Computed values

- rhombohedral ordered Hg$_{0.4}$Mg$_{0.6}$S$_{0.8}$Se$_{0.2}$ in R3m, (11-20) face, t$_{film}$ = 4.1 Å: HSE06 hybrid DFT theoretical smallest direct gap 2.977 eV
- hexagonal Ga$_3$LaPd$_2$ in P6/mmm, $\mathrm{Va_{La}}^{0}$, 36-atom simulation cell, with respect to the elemental phases: r2SCAN meta-GGA (remark: doubtful: it includes the strain energy of another functional's geometry) formation energy 4.3 eV